Calculated properties

formula  space group  case  theory  remark  result
the aqueous conversion of [Cu(C3H2O4)(H2O)2]⁻ (T-shaped, singlet, ligand bound by 1 carboxyl O) to [Cu(C3H2O4)(H2O)3]⁻ (tetrahedral, singlet, ligand bound by 1 carboxyl O)  -  balanced by liquid water; ligand, in any protonation state: malonate  ωB97M-V/SMD//B3LYP-D4 with 12 explicit outer waters and a learned potential's vibrations  not checked against measurements; unsure by about 10 kJ/mol  standard Gibbs energy difference (products − reactants) at 25 °C 6.0 kJ mol⁻¹
transition state of the gas-phase protolysis MoCp(CO)2(NO) + N2H4 → Mo(NH2NH)(CO)2(NO) + CpH  -  singlet reaction channel  ωB97X-D3(BJ)  -  d(H–C) of the forming bond 1.33 angstrom; Mayer's bond order for the nascent hydrogen-carbon bond 0.57
Sn on Ga's site with added H near the interface of amorphous HfO2 on amorphous InGa3Zn2O8  -  1.4 Å into the amorphous InGa3Zn2O8 from interface 1  HSE06  one site in one model; the passivant doesn't stay bonded at the defect; this method missed its lab check  one third of the trace of the 119Sn hyperfine tensor A, atom with the most spin, charge state +1 -14548.3 MHz
B-doped wurtzite Al0.67Sc0.33N with B on 8.33% of cation sites  -  (0001) film, +3% epitaxial strain, one Al28Sc16B4N48 SQS supercell, single-domain state  r2SCAN  not checked against measurements  piezoelectric coefficient e31 -0.62 C/m2; piezoelectric coefficient e15 -0.07 C/m2; effective thin-film piezoelectric coefficient e31,f -3.23 C/m2
the reaction CH3N(CH2)CH2C(CH3)(O)O* → CH3N(CH2)CH2* + CH3C(O)O* on Cu(111)  -  -  harmonic transition-state theory on optB88-vdW//rev-vdW-DF2  the same calculation in rev-vdW-DF2 missed its lab check on barriers  log10 of the rate constant of the forward reaction in s⁻¹ at 200 °C 8.5; log10 of the rate constant of the forward reaction in s⁻¹ at 300 °C 9.5; log10 of the rate constant of the forward reaction in s⁻¹ at 400 °C 10.2; log10 of the reverse rate constant in s⁻¹ at 300 °C, per site at unit coverages 3.2
aqueous [Sc(C4H4O6)(H2O)4]⁺  -  pentagonal bipyramidal, singlet, ligand bound by 1 alcohol OH and 2 carboxyl O, protonated at alcohol O and coordinated alcohol O; ligand, in any protonation state: L-tartrate  ωB97M-V/SMD//B3LYP-D4 with no outer waters  -  HOMO energy -10.018 eV; lowest unoccupied MO energy (orbital may be spatially diffuse) 0.419 eV; solvation energy ΔE_solv in implicit solvent -534.0 kJ mol⁻¹; dipole moment μ about the centre of mass 30.37 D
clean (110) surface of NiAl  -  F atom (in F5W; bonded to W, and to Al of the surface; F-W 2.07 Å, F-surface Al 1.87 Å; one of 2 alike) of reacted WF6 (split into F5W (on Al and Ni) and F (on Al)), areal coverage of 1.08 per square nanometer  r²SCAN ΔSCF on r²SCAN+rVV10 geometries  not checked against measurements; other products may be lower  F 1s binding energy shift relative to F bonded to W in gas-phase WF6 (work function of the adsorbate-free surface added) -3.28 eV; initial-state contribution to the F 1s core-level shift relative to F bonded to W in gas-phase WF6, with the work function of the adsorbate-free surface added -0.73 eV; screening term in ΔEB(F 1s) relative to W-bound F in WF6(g), with the adsorbate-free work function φ added to the Fermi-referenced EB -2.55 eV
Cu2HfIn  No. 225  r2SCAN-relaxed structure  r²SCAN + SOC + Boltzmann transport with a constant mean free path  the same calculation in r2SCAN missed its lab check  weak-field ordinary Hall coefficient at 295 K -2.57 ×10⁻¹⁰ m³/C
Ti-site P in amorphous TiN  -  sample mean, one value per site  RPBE on r²SCAN geometries  not checked against measurements; a learned potential made the glass  site-substitution energy against elemental bulk P and Ti 3.59 eV
gaseous CdH  -  name: cadmium monohydride  ωB97M-V//ωB97X-D3(BJ)  not checked against measurements  VIE 7.51 eV; adiabatic ionization energy 7.48 eV; vertical EA 0.86 eV; AEA 0.98 eV; negative-ion vertical detachment energy 1.09 eV
dissociation of gaseous AlH2(NH2) into AlH2 and NH2  -  -  ωB97M-V//ωB97X-D3(BJ)  not checked against measurements  BDE(0 K) 4.73 eV
Si nitride Si-N scission by H2SO4 (Si(NHSiH3)2(OH)-NHSiH3 cluster, aqueous phase)  -  microsolvated by 3 additional H2O, c(preassociated etchant) = 1 mol/L, associative path  r²SCAN-D4/SMD//B3LYP-D4  this method missed its lab check  free energy of the third transition state (Si-N bond breaking) with respect to the isolated reactants at 25 °C 11.6 kJ mol⁻¹; ΔG of the product complex vs. separated reactants (25 °C) -41.0 kJ mol⁻¹
pseudomorphic Ir on Ru(0001)  -  3 monolayers  r²SCAN+rVV10  -  work function, φ 5.65 eV; shortest adlayer–Ru(substrate) interatomic distance, first adlayer 2.68 angstrom; Bader charge per atom in the first layer -0.11 e; abs(ms) per atom in the topmost layer, Hirshfeld partitioning 0.00 μB; first moment of the top layer's d-projected DOS relative to EF -2.40 eV
non-crystalline In–Ga–Zn oxide with [In]:[Ga]:[Zn] = 1:3:6  -  O atom (neighbours Zn at 1.94 Å (which has 3 O), Zn at 1.97 Å (4 O), Zn at 2.00 Å (4 O), Zn at 2.12 Å (5 O); 3.02 Å from the defect) at an O vacancy (charge +1; the missing O was bonded to 1 In, 1 Ga and 2 Zn; nearest metals Zn at 1.8 Å, Zn at 1.9 Å, Ga at 2.3 Å, In at 2.5 Å and Zn at 2.8 Å)  LAK on r²SCAN geometries  a learned potential made the glass; this form is never the stable one in HSE06  integrated s spin density within the atom's PAW sphere 0.005 electrons; atomic p spin population (PAW sphere) 0.053 electrons
a-InGaZnO4 model prepared by cooling at 270 K/ps  -  In atom (neighbours O at 2.07, 2.08, 2.09, 2.14 and 2.26 Å; nearest metal Zn at 2.95 Å), pristine structure from quench run 2  HSE06 ΔSCF on r²SCAN geometries  not checked against measurements; a learned potential made the glass  In 3d core-level binding energy shift relative to the In average in the defect-free film -0.06 eV
isolated Si⁰–Pb⁰ atom pair  -  vs. Ecm, classical scattering on the repulsive part of V(r), lowest state found  scalar-relativistic MP2  not checked against measurements; less sure, as one determinant describes the pair poorly  diffusion cross section at 1000 eV 1.40 Å²
bare W(110)  -  reaction Hf(OtBu)4 → Hf(OtBu)3* + OtBu* (Hf(OtBu)4 = tetrakis(tert-butoxo)hafnium) at a full inhibitor layer of 3-hexyne (bound by hexyne → C6H9* + ½ H2; 3.4 per nm²), less one molecule per cell,, 1.48 nm² cell, gas at 10 Pa  transition-state theory on optB88-vdW//r²SCAN+rVV10  not checked against measurements; its electronic state is in doubt; with estimated vibrations  log10 of the rate constant from the adsorbed state in s⁻¹ at 250 °C -16.5
GaAs  -  germanium-for-arsenic substitution (Ge_As), BTE-RTA, T = 300 K, q = -1, n_def = 1e20 cm⁻³, carrier-phonon scattering not included  r²SCAN + T-matrix and Boltzmann transport  this method missed its lab check on dopants that give free carriers; the defect's scattering is probably a little low; the change in the bonds probably reaches beyond the atoms calculated  phonon frequency at 50% thermal conductivity accumulation 1.7 THz; phonon MFP at 50% thermal conductivity accumulation 200 nm
amorphous HfO2 with 6.7 OH per nm²  -  reaction HfCp(OMe)3 → Hf(C5H5)(OMe)2* + OMe* (HfCp(OMe)3 = (cyclopentadienyl)trimethoxohafnium), 1.19 nm² cell, gas at 10 Pa  transition-state theory on HSE06-D3(BJ)//r²SCAN+rVV10  r2SCAN+rVV10 missed its lab check on sticking probabilities; a lower path may exist; one patch of a glass that a learned potential made; the product can fall back, so it assumes a further step that takes 1 s; with estimated vibrations  log₁₀ of the net reaction rate per surface site (s⁻¹) at 150 °C, side reactions ignored -2.4; log₁₀ of the net reaction rate per surface site (s⁻¹) at 250 °C, side reactions ignored -1.8; log₁₀ of the net reaction rate per surface site (s⁻¹) at 350 °C, side reactions ignored -1.5; log₁₀ of the net reaction rate per surface site (s⁻¹) at 450 °C, side reactions ignored -3.3
α-cristobalite SiO2(101) with 4.9 Si-CH3 per nm²  -  C atom (in CO2; bonded to 2 O, and to C of the surface) of reacted CO2 (turned into C2H3O2 (with CH3 from the slab, on Si)), coverage 0.61 per nm²  r²SCAN ΔSCF on r²SCAN+rVV10 geometries  not checked against measurements; other products may be lower; less sure, as electrons probably drifted into a level that the hole pulls down  C 1s core-level shift with respect to C bound to 2 O atoms in gaseous CO2 -3.54 eV; core-hole screening part of the C 1s CLS relative to C coordinated to 2 O in an isolated CO2 molecule -2.23 eV
amorphous In-Ga-Zn oxide (In:Ga:Zn = 5:1:3)  -  In atom (neighbours O at 2.11, 2.17, 2.17, 2.18, 2.29 and 2.32 Å; nearest metal Zn at 3.25 Å; 5.1 Å from the defect) at an O vacancy (charge +1; the missing O was bonded to 3 In and 1 Zn; nearest metals In at 1.9 Å, In at 2.1 Å, In at 2.7 Å, Zn at 2.7 Å and In at 3.6 Å)  r2SCAN  not checked against measurements; a learned potential made the glass; it may ionize in a larger cell; this method's Ga and In couplings were 30 to 70% too small in two measured radicals; the isotropic part lacks core polarization; this form is never the stable one in HSE06  ¹¹⁵In Fermi contact hyperfine coupling 77.1 MHz; principal hyperfine parameter Aii of ¹¹⁵In (smallest in magnitude) 75.0 MHz; A_mid(¹¹⁵In) (hyperfine principal value of intermediate magnitude) 75.2 MHz; ¹¹⁵In A-tensor principal value (largest by absolute value) 81.2 MHz
Si  -  vacancy (V_Si), spin magnetic moments of 0 and 1 μB in charge states +2 and +1, respectively  HSE06  may be wrong, to judge by measurements; such values missed their lab check  emission linewidth at 0 K for electron capture by the +2 charge state 0.10 eV
HfO2 in the tetragonal P42/nmc phase with 3.12% silicon and 3.12% titanium substitution on the cation sublattice  -  fully relaxed Hf30SiTiO64 supercell, one special quasi-random structure  r²SCAN+rVV10  the tetragonal cell is distorted, and is tetragonal only on average  V per cation 32.93 Å^3
free-standing Hf0.5Zr0.5O2 slab (parent phase: monoclinic P21/c, orientation: (-101), cation layers: 8)  -  Hf planes alternating with Zr planes, H2O coverage: 1 per 35 Å² cell on each face  r²SCAN+rVV10  not checked against measurements; sensitive to the arrangement of H  magnitude of the vacuum-level step across the film 0.00 eV; shift in bulk-based ionization potential from the bare-slab value (averaged over both surfaces) 0.27 eV